{"compound": "Mn2Rh9Ni", "space_group": "P4/mmm", "system": "Au substituting for Ni, 1 in 4", "method": "r²SCAN", "remark": "doubtful", "ΔE_sub [eV]": 0.71}
{"compound": "T′-La2CuO4", "space_group": "I4/mmm", "system": "Ca substituting for Cu, 1 in 5", "method": "GGA-PBEsol", "ΔE_sub [eV]": -4.13}
{"compound": "monoclinic Sn4S4Se3Te", "space_group": "Cm, no. 8", "system": "In_Sn center (site 3 of 3), 1 in 8", "method": "GGA-PBEsol", "ΔE_sub [eV]": 0.23}
{"compound": "triclinic GaAl4PAs4", "space_group": "P1, no. 1", "system": "S_As center (site 4 of 4), 1 in 12", "method": "PET-MAD-S 1.6 (machine-learned potential)", "ΔE_sub [eV]": -0.63}
{"compound": "ScAlO3 perovskite", "system": "Mn_Sc center, 1 in 8", "method": "GGA-PBEsol", "remark": "doubtful: the cell isn't fully relaxed", "ΔE_sub [eV]": 5.81}
{"compound": "hexagonal VMo2CrN4", "space_group": "P-6m2, no. 187", "system": "Ti_Mo center, 1 in 8", "method": "HSE06", "ΔE_sub [eV]": -2.43}
{"compound": "YSc2Pt9", "space_group": "P4/mmm", "system": "W substituting for Sc, 1 in 4", "method": "r²SCAN", "ΔE_sub [eV]": 3.09}
{"compound": "tetragonal FrNa2AsS4", "space_group": "I-42m, no. 121", "system": "Te_S center, 1 in 16", "method": "r2SCAN+D3(BJ)-ATM", "remark": "doubtful: it includes the strain energy of another functional's geometry", "ΔE_sub [eV]": 0.88}